Simulation summary

An O atom (bonded to 2 Ga and 1 Zn; 3.73 Å from the defect) at interstitial H (charge -1; as H on metal; nearest metals Zn at 1.6 Å, Zn at 1.7 Å, Zn at 2.8 Å, Zn at 2.8 Å and Ga at 2.9 Å) in amorphous In-Ga-Zn-O (In:Ga:Zn = 1:3:6) was studied in r²SCAN (remark: not checked against measurements; a learned potential made the glass; usually not the lowest form at this charge; includes a lasting rearrangement of the glass; without the cell's charged background, about 0.2 eV higher per unit of positive charge; with the core hole its sign may differ), where its O 1s XPS binding energy shift (initial-state approximation) referenced to the mean of all O sites in the defect-free film equals 0.30 eV and its O 1s binding energy shift in the initial-state approximation, relative to the same atom without the defect equals 0.00 eV.
Within r²SCAN on r²SCAN+rVV10 geometries, a surface Hf atom (bonded to 3 O and 3 F, and to Cl of the adsorbate; 2.7 Å below the adsorbate-free surface's top heavy atom) beside intact adsorbed AlCl3 on amorphous HfO2 with 6.7 F atoms/nm² (adsorbate coverage of 0.84 per nm²) (remark: one small patch, and a learned potential made the glass; the surface is metastable, as it has a lower form) is found to have an initial-state Bader charge of Hf (no core hole) of 2.67 e and a final-state partial charge on Hf from Bader analysis, including the charge of the core hole of 2.83 e.
Within r²SCAN+rVV10, the reaction BCl* → B* + Cl* (decomposition of an adsorbed fragment; the group's Cl moves to a surface Si atom that is two bonds from its site) bridging the two atoms of one dimer (Si and Si) on otherwise clean Si0.5Ge0.5(001)-2×1 with its in-plane lattice constant fixed to that of Si (strain −2.0%) (surface cell area 2.36 nm²) (remark: this method missed its lab check on barriers; may be too high, as neighbouring dimers tilt alike at a saddle; one random arrangement of the alloy) is found to have an activation energy barrier (Ea) of 1.07 eV and a reverse activation barrier Ea(rev) of 0.62 eV.
the aqueous oxidation of the Si-Si bond of SiH(SiH3)F-SiH3 (a cluster model of silicon) by H2O2 with NH3 (3 further explicit waters, etchant at 1 mol/L, its parts already together, multistep oxidation) was studied in ωB97M-V/SMD//B3LYP-D4 (remark: this method missed its lab check), where its electronic energy ΔE of the prereaction complex referenced to the free reactants equals -34.6 kJ/mol, its relative electronic energy of the adduct intermediate (separated reactants set to zero) equals -66.6 kJ/mol, its electronic energy of the second transition state relative to the separated reactants (Si-O forms, Si-Si breaks, O-O breaks and 2 H transfers) equals -23.5 kJ/mol and its electronic energy change from the isolated reactants to the product complex equals -597.5 kJ/mol.
Within B3LYP-D4/C-PCM, intermediate 1 for Si-N scission in Si(NHSiH3)(NH2)2-NH2 (Si3N4 cluster model) by aqueous H2F3⁻ (3 further explicit waters, etchant at 1 mol/L, associative path; at this point: adduct) is found to have a silicon–nitrogen separation along the bond to the leaving group of 1.758 angstrom, a silicon–fluorine distance in the new bond of 1.732 angstrom and an angle θ between the newly formed bond and the bond to the leaving group (LG) of 91 degrees.
One impact of a neutral 35 eV Ar atom on WSe2 in the monolayer limit (0 K slab, normal-incidence trajectory whose line lies 0.51 Å from Se at the top and 1.48 Å from W 1.7 Å under the top, taken at the projectile's force maximum) was studied in r²SCAN molecular dynamics (remark: one trajectory, not a mean), where its force acting on the projectile equals 63.0 eV/Å, its rNN(projectile–Se) equals 1.50 angstrom, its depth of the impinging particle referenced to the topmost atom of the host (positive downwards) equals -1.18 angstrom and its projectile kinetic energy Ek equals 6.49 eV.
Within PBEsol ΔSCF on r²SCAN+rVV10 geometries, an N atom (bonded to 3 H, and to Si of the surface; donating an H bond to F) of intact adsorbed NH3 on amorphous SiO2 with 4.1 F atoms/nm² (adsorbate coverage of 0.69 per nm²) (remark: not checked against measurements; one small patch, and a learned potential made the glass; the surface is metastable, as it has a lower form) is found to have a N 1s CLS relative to N coordinated to 3 H in an isolated NH3 molecule of 1.79 eV.
the reaction CH2C(O)CHC(O)O* + O* → CHC(O)CHC(O)O* + OH* on Rh(100) was studied in rev-vdW-DF2 (remark: not checked against measurements), where its ΔE of reaction with adsorbates at infinite separation equals 0.24 eV.
A surface Mo atom (bonded to 10 Mo, and to Hf of the adsorbate; 0.1 Å below the adsorbate-free surface's top heavy atom) beside intact adsorbed Hf(OtBu)4 on pristine Mo(110) (adsorbate coverage of 0.65 per nm²) was studied in r²SCAN ΔSCF on r²SCAN+rVV10 geometries (remark: its lab check passed, but had no case like this), where its EB(Mo 3d5/2) (EF = 0, calibrated to one experimental line) equals 227.40 eV, its molybdenum 3d5/2 core-electron binding energy shift (ΔCEBE) from the same level in the substrate equals -0.49 eV, its initial-state component of the Mo 3d5/2 binding energy shift with respect to the substrate line equals -0.47 eV and its relaxation contribution to the Mo 3d5/2 chemical shift with respect to the substrate peak equals -0.02 eV.
The hydrogen-silicon pair (H_i–Si_C) in 4H-carborundum (P63mc) (cubic-like C lattice site (k), N↑ − N↓ = 1 at charge 0 and 0 at charge -1 (moments in μB), local-minimum but not lowest-energy structure at charge 0) was studied in HISS (remark: one charge is never the lowest (negative U); from an extrapolated curve; such barriers missed their lab check, and real ones can be far lower), where its classical hole capture barrier at charge -1 from the configuration coordinate diagram equals 2.46 eV.
An O atom (bonded to 1 In and 2 Ga; 3.83 Å from the defect) at an O vacancy (charge +2; the missing O was bonded to 1 In and 2 Ga; nearest metals Ga at 1.7 Å, Ga at 2.0 Å, In at 2.5 Å, Ga at 3.0 Å and Ga at 3.0 Å) in a-InGaO (In:Ga = 1:2) was studied in r²SCAN (remark: not checked against measurements; a learned potential made the glass; without the cell's charged background, about 0.2 eV higher per unit of positive charge; with the core hole its sign may differ), where its O 1s XPS binding energy shift (initial-state approximation) referenced to the mean of all O sites in the defect-free film equals 0.06 eV and its O 1s binding energy shift in the initial-state approximation, relative to the same atom without the defect equals 0.68 eV.
Within optB88-vdW//rev-vdW-DF2, the reaction SiH2OC(CH3)(CHC(CH3)(O))* → acac* + SiH2* on Co/Si-terminated CoSi2(110) (acac: acetylacetonate) (remark: the same calculation in rev-vdW-DF2 missed its lab check) is found to have an activation energy from the adsorbed reactant of 0.81 eV.
Ag on Mg's site in MgAl2O4 spinel (Fd-3m) was studied in r²SCAN with HSE06 band edges (remark: this method missed its lab check), where its max. stable charge state q equals 2 e and its lowest value of q among the stable charge states equals -1 e.
the reaction TaH3Cp2(g) + 2 SiCl4(g) + 25/6 H2(g) → TaSi2(s) + 10/3 CH3CCH(g) + 8 HCl(g) was studied in r²SCAN+rVV10//rev-vdW-DF2 (remark: this method missed its lab check, putting depositions too far uphill), where its electronic energy of reaction equals 10.40 eV, its reaction free energy at 200 °C with each gas at 1 bar equals 6.69 eV, its reaction free energy at 300 °C with each gas at 1 bar equals 5.91 eV and its reaction free energy at 400 °C with each gas at 1 bar equals 5.14 eV.
Within G0W0@ωB97X-D3(BJ)//ωB97X-D3(BJ), gaseous InCl3(NMe3) (name: trichloro(trimethylamine)indium) (remark: not checked against measurements) is found to have a binding energy of occupied level 2, counted from the highest, with levels of like energy grouped of 11.2 eV, a binding energy of occupied level 3, counted from the highest, with levels of like energy grouped of 11.3 eV, a binding energy of occupied level 4, counted from the highest, with levels of like energy grouped of 12.0 eV, a binding energy of occupied level 5, counted from the highest, with levels of like energy grouped of 12.3 eV, a binding energy of occupied level 6, counted from the highest, with levels of like energy grouped of 14.4 eV and a binding energy of occupied level 7, counted from the highest, with levels of like energy grouped of 14.5 eV.
a wurtzite ZnO(0001) thin film sandwiched between NiAl(110) electrodes under short-circuit conditions (8 cation planes thick, CsCl-type NiAl strained to fit the film, abrupt single-domain model, at the interface that the polarization points away from) was studied in r²SCAN+rVV10 (remark: not checked against measurements), where its distance between the film's outermost cation plane and the first electrode plane equals 2.61 angstrom, its intralayer buckling of the electrode's 1st layer equals 0.69 angstrom, its Q_Bader/A of the electrode's nearer half equals 5.98 e/nm², its average net charge on the film's outermost oxygen atoms from Bader analysis equals -1.39 e and its Δz_max of the film's O beyond its outermost cations equals 0.73 angstrom.